According to DFT (PBEsol), RbNaSn2Cl6 in R3, #146 has a bulk elastic modulus of 13 GPa.